Computed values

r2SCAN+rVV10 run on AgPbSbS3 (P21/c) finished: shear modulus = 15 GPa, Young's modulus = 40 GPa
r2SCAN+rVV10 run on Hg4SeS3 (P3_221) finished: shear modulus = 14 GPa, Young's modulus = 36 GPa
PBEsol run on Ca2Co4Ge3P (P4mm) finished: shear modulus = 66 GPa, Young's modulus = 164 GPa
r2SCAN+rVV10 run on Y3AuO (yttrium gold oxide) (Cmcm) finished: shear modulus = 45 GPa, Young's modulus = 116 GPa